bare a-InGaZnO<sub>4</sub>, Cl atom (bonded to 2 Zn of the surface) of reacted Cl2 (split into Cl (on Zn) and Cl (on O and Zn)), coverage = 0.86/nm2; HSE06 ΔSCF on r2SCAN+rVV10 geometries (remark: its lab check passed, but had no case like this; one small patch, and a learned potential made the glass; other products may be lower); Cl 2p3/2 core-level binding energy (CLBE, from the surface's pre-adsorption vacuum level, aligned to one measured peak): 205.03 eV